Computed values

With PBEsol, we obtain for Cr3Se4 in C2/m (using the Cr3Te4 cell parameters) a net magnetization of 1.43 μB/atom.
Calculations on CuAgCr2Ti2S8 in Imm2 with r2SCAN+rVV10 yield a net magnetization of 0.43 μB/atom.
With PBE+U, we obtain for Rb3V3O8 in P-3m1 a net magnetization of 0.14 μB/atom.
Calculations on Hf3VO8 in Pmmm with r2SCAN yield a net magnetization of 0.08 μB/atom.